First-principles data

r2SCAN+U+rVV10 run on Li2Ni4O5 (P63mc, #186) finished: magnetization M = 0.00 μ_B/atom
r2SCAN+rVV10 run on CsAg2Cd4 (I4/mcm) finished: magnetization M = 0.00 μ_B/atom
r²SCAN run on BiZn23GaCr7N32 (Cm, #8) finished: magnetization M = 0.00 μ_B/atom
r²SCAN run on Na5IO6 (C2/m, #12) finished: magnetization M = 0.00 μ_B/atom
r²SCAN run on Ti2RuIr (P4/mmm) finished: magnetization M = 0.00 μ_B/atom
r²SCAN run on ordered Hf0.75Ti0.25SiO4 (P-4m2, #115) finished: magnetization M = 0.00 μ_B/atom
r2SCAN+rVV10 run on VReTe2O12 (P21, #4) finished: magnetization M = 0.00 μ_B/atom
r²SCAN run on Na3MnO4 (Pmn21, #31) (remark: the magnetic order is undecided) finished: magnetization M = 0.25 μ_B/atom
HSE06 run on La4Hf3O12 (P-1, #2) finished: magnetization M = 0.00 μ_B/atom
HSEsol run on Mg16Zn16Te31S (Cmm2, #35) finished: magnetization M = 0.00 μ_B/atom
r²SCAN run on Tb2ScNi2 (R-3, #148) (remark: 4f moments left out) finished: magnetization M = 0.00 μ_B/atom
r²SCAN run on TiTa2WP4 (Pmm2, #25) finished: magnetization M = 0.00 μ_B/atom
r2SCAN+rVV10 run on sodium silicide (P42/nmc, #137) finished: magnetization M = 0.00 μ_B/atom
r²SCAN run on Co2Ni3Te (P63/m, #176) finished: magnetization M = 0.89 μ_B/atom
r2SCAN+rVV10 run on In9RhTe8 (R-3, #148) finished: magnetization M = 0.00 μ_B/atom
r²SCAN run on BaBeH4 (Pnma, #62) finished: magnetization M = 0.00 μ_B/atom
vdW-DF3-opt2 run on PbSnS2 (Pm) finished: magnetization M = 0.00 μ_B/atom
r²SCAN run on Y6Hf7P14 (R-3, #148) finished: magnetization M = 0.00 μ_B/atom
r²SCAN run on HfNi3 (P63/mmc, #194) finished: magnetization M = 0.00 μ_B/atom
HSE06 run on Pt2OS (P-4m2, #115) finished: magnetization M = 0.00 μ_B/atom
r²SCAN run on bismuth titanate (I-43d, #220) finished: magnetization M = 0.00 μ_B/atom
r²SCAN run on Ba4Mo3Se7 (Fm-3m, #225) finished: magnetization M = 0.00 μ_B/atom
r²SCAN run on CsPd2Rh2O8 (P42/m, #84) (remark: the magnetic order is undecided) finished: magnetization M = 0.08 μ_B/atom
PBEsol run on Hf4Zr2N5 (C2/m, #12) finished: magnetization M = 0.00 μ_B/atom